DFT results

tetragonal InNbO₄ (P4̄m2, No. 115) (under an applied pressure of 6 GPa) was studied in DFT-PBEsol, where its hole conductivity effective mass (directional harmonic mean) equals 1.501 m0.
Within DFT-PBEsol, tetragonal Pb₂ZrHfO₆ (P4mm, No. 99) is found to have a hole conductivity effective mass (directional harmonic mean) of 0.568 m0.